DFT results

Rb₃ZnH₅ [I4/mcm, no. 140]
functional: DFT (r2SCAN)
phonon cut-off frequency ν_max: 1549 cm⁻¹
⟨ωph⟩: 486 cm⁻¹
first-moment Debye temperature: 932 K
largest phonon band gap: 687 cm⁻¹
zero-point energy (ZPE): 90.3 meV per atom
gravimetric heat capacity at constant volume (298 K): 0.460 kJ/(kg K)